First-principles data

WC predicts that Mg3P2 [P-3m1] has a hole eff. mass (directional harmonic avg.) of 0.296 m0.
DFT (PBE) gives rutile MnF2 [P42/mnm] (on the lattice of FeF2) (remark: doubtful) a hole eff. mass (directional harmonic avg.) of 5.047 m0.
r2SCAN meta-GGA gives cubic perovskite calcium titanate (remark: doubtful) a hole eff. mass (directional harmonic avg.) of 1.150 m0.
PBE+D3(BJ) gives W2Se3S [No. 8] a hole eff. mass (directional harmonic avg.) of 0.781 m0.
r2SCAN+rVV10 gives WO3 [P4/nmm] (+1.5% uniaxial strain along [001]) (remark: doubtful) a hole eff. mass (directional harmonic avg.) of 1.642 m0.
revPBE+D3(BJ) gives CdZn2S3 [No. 156] (uniaxial [1-100] strain of -3.6%, laterally clamped) a hole eff. mass (directional harmonic avg.) of 0.548 m0.
DFT (PBEsol) gives cubic barium titanate [No. 221] (uniaxial strain ε = -0.5% along [110]) (remark: doubtful) a hole eff. mass (directional harmonic avg.) of 1.127 m0.
DFT (PBE) predicts that LiSbSe2 [No. 8] (remark: doubtful: the gap is so narrow that the bands may be inverted) has a hole eff. mass (directional harmonic avg.) of 0.076 m0.
r2SCAN meta-GGA predicts that a sheet of PdTe2 (+1% biaxial strain in its plane) has a hole eff. mass (directional harmonic avg.) of 0.966 m0, a strain energy of 1.540 meV/atom and an average in-plane stress σ2D (+ tensile, − compressive) of 0.395 N/m.
DFT (PBEsol) gives TiSi2O6 [No. 21] a hole eff. mass (directional harmonic avg.) of 2.094 m0.
revPBE gives NaLiAl2O4 [No. 12] (remark: doubtful) a hole eff. mass (directional harmonic avg.) of 2.495 m0.
r2SCAN meta-GGA predicts that AlLuTa2O8 [No. 3] has a hole eff. mass (directional harmonic avg.) of 1.710 m0.